Simulation summary

According to r2SCAN+rVV10, P1 Ru1 S3 (C2/m) has a bulk modulus of 50 GPa.
According to r2SCAN+rVV10, Au1 B1 O4 Sn1 (P1̄) has an energy of formation of -1.60 eV per atom.
At the r2SCAN level, CoIn2Te4 (Cm) (remark: the magnetic order is undecided) shows a largest atomic moment of 2.33 μB, a magnetisation of 0.05 T and a lead of parallel spins over the best other order of -108 meV per magnetic atom.
At the r2SCAN level, K5 N3 Si1 (P1̄) shows a density of 1.38 g/cm³, an energy above competing phases of 29 meV/atom, a cohesive energy of 2.99 eV/atom and a states at Fermi level of 0.22 per eV per atom.
According to BEEF-vdW, As2 Se1 Sn4 (R3̄m) (compare: mixture) (remark: relaxed again to a volume 9% larger than its try's) has a formation energy in BEEF-vdW of -0.154 eV per atom, a spread of the formation energy over BEEF-vdW's ensemble of 0.049 eV per atom, a spread of the energy above the mixture of its competing phases of 3 meV per atom and a share of the ensemble in which it lies below the mixture of its competing phases of 0.00 %.
At the r2SCAN+rVV10 level, the (0001) surface of Cs3Sb2Br6Cl3 (P-3m1) shows an ionization potential of 5.71 eV.
At the r2SCAN+rVV10 level, Ag2 Be2 S5 Sn1 (Cc) shows a net moment of 0.00 μB per atom.
According to r2SCAN, CaAuInO4 (C2/c) has a calculated least direct gap of 2.22 eV.
As measured, MgAl2O4 (spinel, Fd-3m) has a bulk modulus of 195 GPa (isothermal). At the r2SCAN level, magnesium aluminum oxide (R3̄m) shows a bulk modulus of 94 GPa.
According to r2SCAN, Cs2 Ge1 Si1 (P23) has a net moment of 0.00 μB per atom.
At the r2SCAN+rVV10 level, H2 Ni2 O1 (Cmm2) shows a density of 5.69 g/cm³, an energy above competing phases of 45 meV/atom, a cohesive energy of 4.06 eV/atom and a states at Fermi level of 0.44 per eV per atom.
According to r2SCAN+rVV10, RuIrO5 (P21) has a largest atomic moment of 0.56 μB, a magnetisation of 0.00 T, a size of the spin polarisation at Fermi level of 0.00 % and a lead of parallel spins over the best other order of -18 meV per magnetic atom.
At the r2SCAN level, Ga5 Ge2 (Pnma) shows an energy of formation of 0.00 eV per atom.
At the r2SCAN+rVV10 level, F8 Hf1 Si1 (Cccm) shows a density of 4.70 g/cm³, an energy above competing phases of 59 meV/atom and a cohesive energy of 5.56 eV/atom.
According to r2SCAN, orthorhombic MnNiGe has a bulk modulus of 119 GPa.
At the r2SCAN level, K2Nb3SbO11 (P-1) shows a density of 5.12 g/cm³ and a cohesive energy of 5.76 eV/atom.
According to the RPA on formation and cohesion (on r2SCAN's orbitals), Ba2Sn (Fm-3m) has a cohesive energy by the RPA of 2.96 eV per atom.
At the r2SCAN+U level, copper(II) ferrite (Imma) shows a volume of 10.6 Å³ per atom.
According to r2SCAN, Mn2Co2C (P4/mmm) has a shear modulus of 99 GPa and a Young's modulus of 243 GPa.
According to r2SCAN, Si1 Ti7 (Im3̄m) has a bulk modulus of 114 GPa.
At the r2SCAN level, Al2Ge3N4 (R-3m) shows a volume of 12.2 Å³ per atom.
Measurements on Cr2S3 (R-3) find a density of 3.77 g/cm³ (rhombohedral). Measurements on Cr2S3 (phase not stated) find a cohesive energy of 4.05 eV per atom (heats of formation). At the r2SCAN level, rhombohedral dichromium trisulfide shows a density of 3.86 g/cm³, an energy above competing phases of -53 meV/atom and a cohesive energy of 4.20 eV/atom.
According to r2SCAN+rVV10, Ni2 S1 Te1 (P6̄m2) has a volume of 16.5 Å³ per atom.
According to PBEsol+DMFT at 600 K with a fixed double counting, paramagnetic, In2 Ni1 Pd5 (I4mm) has a paramagnet's gap by DMFT of 0.0 eV, a mass enhancement by DMFT of 2.10, an electronic heat capacity coefficient γ by DMFT, per formula unit of 8.8 mJ/(mol K²), a largest instantaneous local moment along one axis by DMFT of 1.04 μB and a paramagnet's largest lasting local moment along one axis by DMFT of 0.50 μB.
At the r2SCAN level, As1 Ba1 K1 (F4̄3m) shows a bulk modulus of 24 GPa.
According to r2SCAN, Ag2 Hf1 O5 Pt1 (P2₁/m) has a volume of 13.7 Å³ per atom.
According to derived from the RPA on a second structure type (on r2SCAN's orbitals), La1 Pt1 Sb1 (F4̄3m) (type: ZrBeSi) has an absolute RPA energy difference from the ZrBeSi-type form of 35 meV per atom.
At the r2SCAN level, Bi1 K3 O4(021) surface (P2/c) shows a surface energy of 0.41 J/m².
According to r2SCAN+U, Mg1 Mo1 O3 (Cmcm) has a net moment per magnetic atom with spins free to turn of 0.00 μB.
At the r2SCAN level, B2 Fe1 Ho1 Mn2 (P6/mmm) shows an energy of formation of -0.31 eV per atom.
According to r2SCAN, Pd3AgGe (I4/mmm) has a density of 10.46 g/cm³, an energy above competing phases of 204 meV/atom, a cohesive energy of 3.97 eV/atom and a states at Fermi level of 0.38 per eV per atom.
According to r2SCAN+rVV10, O5 W1 Zr1 (P1̄) has a calculated band gap of 3.18 eV.